When pyrochlore Sc2Si2O7 (biaxially strained by -3% in the (111) plane) is calculated with r2SCAN meta-GGA, the ⟨σ_∥⟩ (tension positive) is -16.91 GPa. We ran HSE12 on CrB-type NiB and found that its computed band-gap energy is 0.00 eV. Experimentally, it has a band gap of 0 eV (metallic, no gap).